{"compound": "a shorted capacitor of tetragonal (P4mm) PbTiO3 (001) between RuO2-ended SrRuO3(001) electrodes", "system": "17 cation planes thick, ending in PbO, at -3% biaxial strain, cubic perovskite SrRuO3 strained to fit the film, abrupt single-domain model", "method": "spin-polarized r2SCAN+rVV10 on geometries relaxed without spin", "remark": "the same calculation in r2SCAN+rVV10 missed its lab check; sensitive to spin; carriers spilled into the film in r2SCAN+rVV10, so barriers and fields reflect a pinned band edge, not the interface; includes any change in the interface's bonding", "n-type SBH difference between polarization states (away from minus toward the electrode) [eV]": 1.84}
{"compound": "short-circuited Mo(110)/Pca2_1-Hf₀.₅Zr₀.₅O₂(001)/Mo(110) heterostructure", "system": "8 cation planes thick, ordered alloy, bcc Mo strained to fit the film, abrupt single-domain model, polarization counted from cubic fluorite, with 1 O removed for each outermost cation at its top interface, at the bottom electrode", "method": "r2SCAN+rVV10", "remark": "this method missed its lab check; includes any change in the interface's bonding", "n-type SBH difference between polarization states (away from minus toward the electrode) [eV]": -0.11, "Φ_n(P away from electrode) − Φ_n(P toward electrode), scaled to a thick film [eV]": -0.12, "effective screening length λ [Å]": -0.010}
{"compound": "a shorted capacitor of tetragonal (P4mm) PbTiO3 (001) between Pt(001) electrodes", "system": "9 cation planes thick, ending in TiO2, fcc Pt strained to fit the film, abrupt single-domain model", "method": "PBEsol with a finer k-mesh on r2SCAN+rVV10 geometries", "remark": "the same calculation in r2SCAN+rVV10 missed its lab check; the film is so thin that its interfaces distort its middle; a band edge is near the Fermi level in r2SCAN+rVV10, so carriers may spill into the film; includes any change in the interface's bonding", "n-type SBH difference between polarization states (away from minus toward the electrode) [eV]": 0.61}
{"compound": "shorted AlN thin-film capacitor (wurtzite structure, (0001) orientation) with MoN(0001) electrodes terminated by nitrogen", "system": "film thickness 8 cation planes, NiAs-structured MoN strained in-plane to match the film, atomically sharp interfaces, single-domain state", "method": "PBEsol on r2SCAN+rVV10 geometries", "remark": "the same calculation in r2SCAN+rVV10 missed its lab check; an electrode reconstructed; includes any change in the interface's bonding", "n-type SBH difference between polarization states (away from minus toward the electrode) [eV]": -0.71}
{"compound": "short-circuited TiN(111)/wz-AlN(0001)/TiN(111) heterostructure with each electrode terminated by its Ti plane", "system": "sharp-interface monodomain model, 8 cation planes, TiN (NaCl prototype, Fm-3m) strained to the film's in-plane cell", "method": "TASK on r2SCAN+rVV10 geometries", "remark": "the same calculation in r2SCAN+rVV10 missed its lab check; sensitive to spin; includes any change in the interface's bonding", "n-type SBH difference between polarization states (away from minus toward the electrode) [eV]": -0.53}
{"compound": "w-Al₀.₆₇Sc₀.₃₃N(0001) capacitor (W(110) electrodes, shorted, V = 0)", "system": "8-cation-layer monodomain film, minority cations ordered in zigzag chains, sharp interfaces, bcc W electrodes strained to the film lattice", "method": "LDA on r2SCAN+rVV10 geometries", "remark": "the same calculation in r2SCAN+rVV10 missed its lab check; includes any change in the interface's bonding", "n-type SBH difference between polarization states (away from minus toward the electrode) [eV]": -0.45}
{"compound": "w-Al₀.₆₇Sc₀.₃₃N(0001) capacitor (Pt(111) electrodes, shorted, V = 0)", "system": "single-domain ordered-alloy slab with 6 cation planes, minority cations forming zigzag chains, fcc platinum strained to fit the slab, atomically abrupt interfaces", "method": "TASK on r2SCAN+rVV10 geometries", "remark": "the same calculation in r2SCAN+rVV10 missed its lab check; the film is so thin that its interfaces distort its middle; includes any change in the interface's bonding", "n-type SBH difference between polarization states (away from minus toward the electrode) [eV]": -0.22}
{"compound": "short-circuited Ru(0001)/Pca2_1-Hf₀.₅Zr₀.₅O₂(111)/Ru(0001) heterostructure", "system": "6 cation planes thick, ordered alloy, hcp Ru strained to fit the film, abrupt single-domain model, polarization counted from cubic fluorite, with 1/2 O removed and 1/2 F added for each outermost cation at its top interface, at the top electrode", "method": "r2SCAN+rVV10", "remark": "this method missed its lab check; includes any change in the interface's bonding", "n-type SBH difference between polarization states (away from minus toward the electrode) [eV]": -0.29, "Φ_n(P away from electrode) − Φ_n(P toward electrode), scaled to a thick film [eV]": -0.26, "effective screening length λ [Å]": -0.036}
{"compound": "a shorted capacitor of polar (Pca21) Hf0.5Zr0.5O2 (001) between Ti-ended TiN(111) electrodes", "system": "8 cation planes thick, ordered alloy, rock-salt TiN strained to fit the film, abrupt single-domain model, polarization counted from cubic fluorite, with 1 O removed for each outermost cation at its top interface, at the top electrode", "method": "r2SCAN+rVV10", "remark": "this method missed its lab check; a band edge is near the Fermi level in r2SCAN+rVV10, so carriers may spill into the film; includes any change in the interface's bonding", "n-type SBH difference between polarization states (away from minus toward the electrode) [eV]": 0.94, "Φ_n(P away from electrode) − Φ_n(P toward electrode), scaled to a thick film [eV]": 1.13, "effective screening length λ [Å]": 0.091}
{"compound": "(001)-oriented SrIrO₃/P4mm-PbTiO₃/SrIrO₃ heterostructure with SrO-terminated electrodes under short-circuit boundary conditions", "system": "t_FE = 17 cation layers, TiO₂-terminated, cubic perovskite SrIrO₃ strained to the FE lattice, sharp interfaces, single domain", "method": "spin-polarized r2SCAN+rVV10 on geometries relaxed without spin", "remark": "the same calculation in r2SCAN+rVV10 missed its lab check; carriers spilled into the film in r2SCAN+rVV10, so barriers and fields reflect a pinned band edge, not the interface; includes any change in the interface's bonding", "n-type SBH difference between polarization states (away from minus toward the electrode) [eV]": 1.54}
{"compound": "short-circuited Ir(111)/Pca2_1-ZrO₂(001)/Ir(111) heterostructure", "system": "8 cation layers thick, fcc Ir strained to match the film, abrupt interfaces, single domain, polarization referenced to cubic fluorite", "method": "RPBE on r2SCAN+rVV10 geometries", "remark": "the same calculation in r2SCAN+rVV10 missed its lab check; the electrode is strained by up to 6.2%; includes any change in the interface's bonding", "n-type SBH difference between polarization states (away from minus toward the electrode) [eV]": 0.26}
{"compound": "polar orthorhombic Hf₀.₅Zr₀.₅O₂(001) thin film (space group Pca2_1) with silicon-terminated CoSi₂(001) top and bottom electrodes shorted together", "system": "cation-ordered alloy, 8 cation planes thick, fluorite-structured CoSi₂ coherently strained to the film, sharp interfaces, no domain walls, polarization with respect to cubic fluorite", "method": "PBEsol on r2SCAN+rVV10 geometries", "remark": "the same calculation in r2SCAN+rVV10 missed its lab check; the electrode is strained by up to 5.1%; includes any change in the interface's bonding", "n-type SBH difference between polarization states (away from minus toward the electrode) [eV]": 0.08}
{"compound": "a shorted capacitor of wurtzite Al0.67Sc0.33N (0001) between Ti-ended TiN(111) electrodes", "system": "8 cation planes thick, ordered alloy with zigzag chains of the rarer cation, at -2% biaxial strain, rock-salt TiN strained to fit the film, abrupt single-domain model", "method": "r2SCAN+rVV10", "remark": "this method missed its lab check; the electrode is strained by up to 7.5%; includes any change in the interface's bonding", "n-type SBH difference between polarization states (away from minus toward the electrode) [eV]": -1.20, "Φ_n(P away from electrode) − Φ_n(P toward electrode), scaled to a thick film [eV]": -1.12, "effective screening length λ [Å]": -0.041}
{"compound": "a shorted capacitor of wurtzite GaN (0001) between C-ended TiC(111) electrodes", "system": "8 cation planes thick, rock-salt TiC strained to fit the film, single domain", "method": "PBEsol with a finer k-mesh on r2SCAN+rVV10 geometries", "remark": "the same calculation in r2SCAN+rVV10 missed its lab check; an interface reacted; a band edge is near the Fermi level in r2SCAN+rVV10, so carriers may spill into the film; includes any change in the interface's bonding", "n-type SBH difference between polarization states (away from minus toward the electrode) [eV]": -1.58}
{"compound": "(001)-oriented SrMoO₃/P4mm-BaTiO₃/SrMoO₃ heterostructure with SrO-terminated electrodes under short-circuit boundary conditions", "system": "t_FE = 17 cation layers, TiO₂-terminated, cubic perovskite SrMoO₃ strained to the FE lattice, sharp interfaces, single domain", "method": "PBEsol on r2SCAN+rVV10 geometries", "remark": "the same calculation in r2SCAN+rVV10 missed its lab check; carriers spilled into the film in r2SCAN+rVV10, so barriers and fields reflect a pinned band edge, not the interface; includes any change in the interface's bonding", "n-type SBH difference between polarization states (away from minus toward the electrode) [eV]": 0.43}
{"compound": "short-circuited W(110)/Pca2_1-Hf₀.₅Zr₀.₅O₂(001)/W(110) heterostructure", "system": "8 cation planes thick, ordered alloy, bcc W strained to fit the film, abrupt single-domain model, polarization counted from cubic fluorite, with Y in place of all the outermost cations and 1/2 O removed for each outermost cation at its top interface, at the top electrode", "method": "RPBE on r2SCAN+rVV10 geometries", "remark": "the same calculation in r2SCAN+rVV10 missed its lab check; includes any change in the interface's bonding", "n-type SBH difference between polarization states (away from minus toward the electrode) [eV]": 1.46}